{"compound": "TiN", "space_group": "Fm-3m", "system": "Sn on N's site, rich limits set by the pure elements or spontaneous vacancies, ignoring other compounds", "method": "r2SCAN", "remark": "not checked against measurements", "solution energy of Sn under Ti-rich conditions, relative to bulk Sn [eV]": 8.83, "solution energy of Sn under N-rich conditions, relative to bulk Sn [eV]": 11.04}
{"compound": "MoN (molybdenum mononitride)", "space_group": "Pnma, #62", "system": "Sn at the N position, chemical potentials bounded by the elemental phases or spontaneous vacancy formation, competing compounds not considered", "method": "optB86b-vdW on r²SCAN geometries", "remark": "not checked against measurements; the perfect host can distort, which makes this less sure", "solution energy of Sn under Mo-rich conditions, relative to bulk Sn [eV]": 7.94, "solution energy of Sn under N-rich conditions, relative to bulk Sn [eV]": 9.02}
{"compound": "extra Ir atom in ordinary-density amorphous SiO2 built by bond switching", "system": "total charge +1, EF halfway between the band edges, sample mean over cells with the metal at each cell's lowest-energy site", "method": "DD-PBE0 on r²SCAN geometries", "remark": "not checked against measurements; the glass is a bond-switching model", "formation energy with μ_Ir set to the energy of an isolated Ir atom [eV]": -1.33}
{"compound": "Zr atom dissolved interstitially in amorphous Si3N4", "system": "total charge +1, EF halfway between the band edges, sample mean over cells with the metal at each cell's lowest-energy site", "method": "HSE06 on r²SCAN geometries", "remark": "not checked against measurements; a learned potential made the glass; the guest binds to a flaw of the glass in some cells; an electronic state is unsure", "formation energy with μ_Zr set to the energy of an isolated Zr atom [eV]": -5.72}
{"compound": "HfN (hafnium nitride)", "space_group": "Fm-3m, #225", "system": "interstitial Pd", "method": "PBEsol on r²SCAN geometries", "remark": "not checked against measurements; it pushes an atom of N off its site", "dissolution energy of Pd, referenced to bulk Pd [eV]": 8.87}
{"compound": "TiB2", "space_group": "P6/mmm", "system": "Zr on Ti's site, rich limits set by the pure elements or spontaneous vacancies, ignoring other compounds", "method": "RPBE on r²SCAN geometries", "remark": "not checked against measurements; may not be converged with the cell's size", "solution energy of Zr under Ti-rich conditions, relative to bulk Zr [eV]": 0.62, "solution energy of Zr under B-rich conditions, relative to bulk Zr [eV]": -2.48}
{"compound": "Ti2AlC", "space_group": "P63/mmc", "system": "Pd on Al's site", "method": "r2SCAN", "remark": "not checked against measurements", "Pd impurity formation energy, referenced to bulk Pd and bulk Al [eV]": 0.56}
{"compound": "amorphous Hf2Si2O5N2", "system": "one H2O molecule, at one cell's lowest site, centred 2.22 Å from the nearest atom of the undisturbed glass, closest contact H to O 1.61 Å", "method": "r²SCAN+rVV10", "remark": "not checked against measurements; a learned potential made the glass; bonds of the glass change; for the intact gas, which may also react with the glass", "insertion energy (from the gas phase, negative when bound) [eV]": -1.84, "zero-point energy correction to the solution energy [eV]": 0.11}
{"compound": "Ta2N (ditantalum nitride)", "space_group": "P-31m, #162", "system": "Br at a vacancy trap on the Ta sublattice, Br with 7 Ta and 4 N neighbors, including Ta vacancy formation, chemical potentials from gaseous Br2 for Br and the pure element for Ta", "method": "r²SCAN+rVV10 on rescaled r²SCAN geometries", "remark": "not checked against measurements", "E_sol (no ZPE) [eV]": 4.13, "solution energy E_sol with r²SCAN ZPE [eV]": 4.16}
{"compound": "extra Ni atom in OSG (SiCOH) in which one quarter of the bridges are CH2", "system": "total charge +1, EF halfway between the band edges, sample mean over cells with the metal at each cell's lowest-energy site", "method": "HSE06 on r²SCAN geometries", "remark": "not checked against measurements; the glass is a bond-switching model", "formation energy with μ_Ni set to the energy of an isolated Ni atom [eV]": -1.51}
{"compound": "AlSc", "space_group": "Pm-3m, #221", "system": "Ni at the Al position, chemical potentials bounded by the elemental phases or spontaneous vacancy formation, competing compounds not considered", "method": "RPBE on r²SCAN geometries", "remark": "not checked against measurements", "solution energy of Ni under Sc-rich conditions, relative to bulk Ni [eV]": -0.75, "solution energy of Ni under Al-rich conditions, relative to bulk Ni [eV]": 0.11}
{"compound": "an extra Ni atom in amorphous As2Se3", "system": "charge +3, Fermi level at mid-gap, mean over cells' lowest sites", "method": "HSE06 on r²SCAN geometries", "remark": "not checked against measurements; a learned potential made the glass; charge or spin leaves the guest in some cells; an electronic state is unsure; the guest binds to a flaw of the glass in some cells", "formation energy with μ_Ni set to the energy of an isolated Ni atom [eV]": -2.09}
{"compound": "Pd2Si (palladium silicide)", "space_group": "P-62m, #189", "system": "interstitial Pt", "method": "PBEsol on r²SCAN geometries", "remark": "not checked against measurements; it pushes an atom of Pd off its site", "dissolution energy of Pt, referenced to bulk Pt [eV]": 0.46}
{"compound": "TaTiN2", "space_group": "I41/amd, #141", "system": "Zn at the N position, alloy with ordered site occupancies", "method": "RPBE on r²SCAN geometries", "remark": "not checked against measurements", "solution energy of Zn relative to bulk Zn and N2 [eV]": 5.97}
{"compound": "TiRu", "space_group": "Pm-3m, #221", "system": "Y at the Ru position", "method": "optB86b-vdW on r²SCAN geometries", "remark": "not checked against measurements; may not be converged with the cell's size", "Y impurity formation energy, referenced to bulk Y and bulk Ru [eV]": 4.13}
{"compound": "NbC (niobium carbide)", "space_group": "Fm-3m, #225", "system": "Au at the Nb position", "method": "r2SCAN", "remark": "not checked against measurements", "Au impurity formation energy, referenced to bulk Au and bulk Nb [eV]": 6.82}